compound & space group & system & method & result \\
\hline
B2 FeRh & Pm-3m & double counting: fixed, kelvin: 600 & r2SCAN+DMFT at 600 K with a fixed double counting, paramagnetic, with an assumed rate for phonons & paramagnet's Seebeck coefficient at 600 K by DMFT -3 μV/K \\
(110)-oriented FeMn$_3$ surface & P4/mmm, #123 & - & r²SCAN & surface energy 1.96 J/m² \\
RhSbAs & P2$_1$, #4 & nonmagnetic calculation & r²SCAN & formation energy -0.52 eV per atom \\
CaAu2O4 & I41/a & temperature: 300 & HSE06 & lattice thermal conductivity in its best direction at 300 K by the Boltzmann equation in HSE06 10.10 W/(m K); mean lattice thermal conductivity with one isotope of each element at 300 K by the Boltzmann equation in HSE06 9.40 W/(m K); share of the heat-carrying phonons' scattering that is by four-phonon collisions at 300 K by the Boltzmann equation in HSE06 4.6 %; free path beyond which half of the heat is carried at 300 K by the Boltzmann equation in HSE06 58.9 nm; lattice thermal conductivity along a at 300 K by the Boltzmann equation in HSE06 9.02 W/(m K); lattice thermal conductivity along b at 300 K by the Boltzmann equation in HSE06 9.02 W/(m K) \\
trigonal TlFeMo$_{2}$O$_{8}$ & P$\bar{3}$, No. 147 & - & r2SCAN+U & formation energy -1.79 eV per atom \\
MnW$_2$VB$_4$ & Pmm2, #25 & - & r²SCAN & magnetic moment 0.34 μB per atom \\
Co$_2$FeSc & R-3m, #166 & - & r²SCAN & shear modulus 56 GPa; Young's modulus 149 GPa \\
(11-20)-oriented Zn$_5$La surface & P6/mmm, #191 & - & r²SCAN & surface energy 1.18 J/m² \\
Be$_4$CdTe$_5$ & I-4, #82 & - & r2SCAN+rVV10 & shear modulus 34 GPa; Young's modulus 84 GPa \\
(121)-oriented Ta$_2$Mg$_3$O$_8$ surface & I4$_1$/a, #88 & - & r²SCAN & ionization energy 6.67 eV \\
AlCu$_3$S$_4$ & I-42m, #121 & - & r²SCAN & magnetic moment 0.00 μB per atom \\
TaCoCa$_2$O$_6$ & P2$_1$/m, #11 & temperature: 300 & r²SCAN & lattice thermal conductivity in its best direction at 300 K by the Boltzmann equation in r2SCAN 7.59 W/(m K); mean lattice thermal conductivity with one isotope of each element at 300 K by the Boltzmann equation in r2SCAN 7.23 W/(m K); share of the heat-carrying phonons' scattering that is by four-phonon collisions at 300 K by the Boltzmann equation in r2SCAN 4.0 %; free path beyond which half of the heat is carried at 300 K by the Boltzmann equation in r2SCAN 53.3 nm; lattice thermal conductivity along a at 300 K by the Boltzmann equation in r2SCAN 7.31 W/(m K); lattice thermal conductivity along b at 300 K by the Boltzmann equation in r2SCAN 7.59 W/(m K) \\